Computed values

According to r²SCAN+rVV10, a surface W atom (bonded to H and 10 W, and to Si of the adsorbate; level with the adsorbate-free surface's top heavy atom) beside reacted SiHMe3 (split into C3H9Si (on W) and H (on W)) on bare W(110) slab (coverage 0.88 per nm²) (remark: other products may be lower) has a W-H bond distance of 1.91 Å, a minimum W–W bond length of 2.70 Å, a maximum W–W bond length of 3.17 Å and a length of the W-Si bond to the adsorbed species of 2.62 Å.